## Au/Pd(100) system at a strain of +2%, a growth temperature of 280 K and a deposition flux of 0.001 monolayers/s
VASP (PBE) results
energy barrier for adatom migration on a terrace: 0.644 eV
downward interlayer diffusion barrier: 0.518 eV
log₁₀ of the nucleation density in islands/cm²: 12.83
exposed seed area fraction after 1 ML of deposition: 2.77 %
proportion of atoms entering the seed by place exchange: 0.0 %

## homoepitaxial Pd(100) film grown at 325 K and 0.01 ML/s
VASP (PBE) results
energy barrier for adatom migration on a terrace: 0.737 eV
downward interlayer diffusion barrier: 0.901 eV
log₁₀ of the nucleation density in islands/cm²: 13.03
exposed seed area fraction after 1 ML of deposition: 29.6 %
proportion of atoms entering the seed by place exchange: 0.0 %